Computed values

compound & case & theory & remark & result \\
\hline
bond scission of adsorbed CHC(O)CC(C)O that gives CC(O)CC(C)O* and H* on molybdenum (321) & - & r2SCAN+rVV10//rev-vdW-DF2 & the same calculation in rev-vdW-DF2 missed its lab check & activation energy (Ea) relative to the adsorbed reactant state 0.92 eV \\
rearranged form of amorphous SiO2 with OH, after adsorbing 2.8 HCl per nm² & removal of one surface atom as H2O(g), 1.45 nm² cell & r2SCAN+rVV10 & not checked against measurements; a rebuilt layer, which a real surface needn't reach; an upper bound; one patch of a glass that a learned potential made & minimum removal energy over the sites sampled, any ligands coming from the surface 1.15 eV \\
amorphous Si3N4 with 4.3 NH2 and 4.3 NH per nm², carrying the product of N-H* + Ru(EtCp)(dmpd) → N-Ru(EtCp)* + Hdmpd & H2 adsorbed, in-plane cell area 1.16 nm², pressure of the gas 10 Pa & transition-state theory on optB88-vdW//r2SCAN+rVV10 & not checked against measurements; includes a rearrangement of the surface; one patch of a glass that a learned potential made; the precursor's own reaction is doubtful; the reference surface relaxed to a lower form; the slab has a lower form & log₁₀ of the equilibrium fractional surface coverage of the undissociated molecule at 250 °C, reactions excluded -9.1 \\
the reaction Ru(EtCp)2* + O* → Ru(cyclo[C(CH2CH3)CCHCHCH])(EtCp)* + OH* on Ru(10-15) & - & rev-vdW-DF2 & this method puts whole depositions too far uphill & surface reaction energy ΔE, each adsorbate in its own cell -1.92 eV \\
gas-phase dissociation GaMe3(AsH3)⁻ → GaMe2(AsH3) + CH3⁻ & - & ωB97M-V//ωB97X-D3(BJ) & not checked against measurements; the ion is at best metastable; a dipole-bound anion wouldn't show in this basis & dissociation energy D_0 3.15 eV \\
8-formula-unit anatase TiO2 cell containing 2 Y_Ti and 2 F_O & most stable of the configurations tested, unstressed P-1 structure, axes as in ideal anatase with a ≤ b, single-domain constant-strain values at 0 K & LDA & the same calculation in r2SCAN+rVV10 missed its lab check; the anatase cell is partly reconstructed & smallest eigenvalue of the static dielectric tensor 26.7; second-largest eigenvalue of the total (electronic + ionic) dielectric tensor 40.7; largest principal static dielectric constant 58.2 \\
AlHF2* dissociation to AlHF* + F* on the NiAl(110) surface exposing both Al and Ni & - & r2SCAN+rVV10//rev-vdW-DF2 & the same calculation in rev-vdW-DF2 missed its lab check & activation energy (Ea) relative to the adsorbed reactant state 1.06 eV; ETS relative to the gas-phase reactant -1.27 eV \\
reduced-density amorphous InGaZnO4 (ρ = 5.53 g cm⁻³) & O atom (bonded to 4 Ga at 1.89 to 2.07 Å), quenched, defect-free, sample ID 7 & r2SCAN & such values missed their lab check; a learned potential made the glass & C_Q (e²qQ/h) of ¹⁷O -2.24 MHz; electric-field-gradient (EFG) asymmetry η 0.72 \\
silicon (Si) & O–Zn defect pair (O_i–Zn_Si), most stable geometry for each charge state & r2SCAN & the pair may not be bound & double acceptor level (2−/1−) above Ev 0.73 eV; linear pressure coefficient of ε(-1/-2) − E_VBM -3 meV/GPa; d[EC − ε(-1/-2)]/dP -15 meV/GPa \\
B1-phase Al0.67Sc0.33N with Y occupying 16.7% of cation sites & zero pressure, one Al24Sc16Y8N48 SQS & r2SCAN+rVV10 & - & volume/cation 21.05 Å³ \\
fluorinated (010)-oriented beta-phase Ga2O3, fluorine areal density 11.6×10¹⁴ cm⁻² & ligand transfer F* + SiCl4 → Cl* + SiFCl3, which hands Cl to a top Ga atom (originally bonded to 3 F and 2 O; already with 2 Cl in place of as many F), lateral cell area of 1.37 nm² & HSE06-D3(BJ)//r2SCAN+rVV10 & r2SCAN+rVV10 missed its lab check on barriers; the surface is metastable, as it has a lower form & activation energy Ea, referenced to the adsorbed state 2.18 eV; transition state energy with respect to the separated reactants 1.52 eV; overall barrier height with desorption, max(Ej − Ei) for state j after state i 2.18 eV \\
Ru replacing one Si atom in the outermost atomic layer of the Si-terminated (112) surface of tetragonal WSi2 & Ru moves off-site on relaxation & RPBE on rescaled rev-vdW-DF2 geometries & the same calculation in rev-vdW-DF2 missed its lab check on pure metals & formation energy of substitutional Ru on the Si site (referenced to the elemental solids) 1.08 eV; ΔE_seg (this site minus the equivalent site at 4.4 Å depth) -1.21 eV \\
gas-phase CO elimination from ScCl3(CO)⁻ yielding ScCl3⁻ & - & ωB97M-V//ωB97X-D3(BJ) & not checked against measurements & dissociation energy D_0 0.64 eV \\
amorphous indium gallium oxide with an atomic In:Ga ratio of 3:1 & O atom (neighbours Ga at 1.84 Å (which has 4 O), In at 2.08 Å (5 O), In at 2.13 Å (5 O); 2.16 Å from the defect) at an O vacancy (charge +2; the missing O was bonded to 4 In; nearest metals In at 2.3 Å, In at 2.3 Å, In at 2.5 Å, In at 3.0 Å and In at 3.2 Å) & r2SCAN ΔSCF & not checked against measurements; a learned potential made the glass; includes a lasting rearrangement of the glass; without the cell's charged background, about 0.2 eV higher per unit of positive charge & core-electron binding energy shift ΔCEBE of O 1s from the O mean in the defect-free film 0.82 eV \\
originally adsorbate-free NiSi(010) (space group setting Pnma, shortest cell edge b) after an uptake of 21.3 H atoms/nm² & lateral cell area of 1.13 nm² & r2SCAN+rVV10 & a rebuilt layer, which a real surface needn't reach; the starting surface has a lower form & mean Bader charge of added H bonded to 1 Si -0.67 e; average H–Si bond length of added H bonded to 1 Si 1.485 Å \\
O2 adsorbed on the Cu (111) facet & - & r2SCAN+rVV10//rev-vdW-DF2 & the same calculation in rev-vdW-DF2 missed its lab check on binding energies & adsorption free energy in the harmonic approximation at 200 °C and 10 Pa 0.03 eV; adsorption free energy in the harmonic approximation at 300 °C and 10 Pa 0.28 eV; adsorption free energy in the harmonic approximation at 400 °C and 10 Pa 0.52 eV \\